First-principles data

1. CuLa2N4Si (P21/m): r2SCAN meta-GGA net spin moment 0.12 Bohr magnetons per atom
2. BrCr2ISe2(101) surface (Imm2): r2SCAN+rVV10 surface energy 0.49 J/m²
3. Heusler ScPd2Al (Fm-3m): r2SCAN meta-GGA ΔHf -0.97 eV per atom
4. Ti2RhCu2Ge2Si2 (P4/nmm): r2SCAN meta-GGA volume per atom 14.3 Å³ per atom
5. H3MgNi2 (Cmce): r2SCAN meta-GGA reaction energy for H2 evolution 0.33 eV per molecule, first-stage gravimetric H2 release capacity 0.70 %
6. BaCo2N2 (P-3m1): r2SCAN meta-GGA maximum on-site magnetic moment 1.85 Bohr magnetons, magnetization 0.00 T, spin polarization ratio at the Fermi energy (absolute value) 0.00 %, E(lowest non-FM order) − E(FM) -182 meV per magnetic atom
7. Be19N10O2Si(10-10) surface (P63/mmc): r2SCAN meta-GGA surface energy 1.07 J/m²
8. BrMnN (Pmmn): HSE06 hybrid DFT computed minimum direct band gap 0.80 eV
9. BaNbO4Rb (P212121): HSE06 hybrid DFT computed minimum direct band gap 5.95 eV
10. Cl7Fe2Fr (Pnma): r2SCAN+U maximum on-site magnetic moment 3.97 Bohr magnetons, magnetization 0.00 T, E(lowest non-FM order) − E(FM) -20 meV per magnetic atom
11. Gd2O5Ru (P42/m): r2SCAN meta-GGA (remark: the magnetic order is undecided) net spin moment 0.00 Bohr magnetons per atom
12. O7Ta2Ti (C2/c): r2SCAN+rVV10 density 7.66 g/cm³, cohesion energy 7.34 eV per atom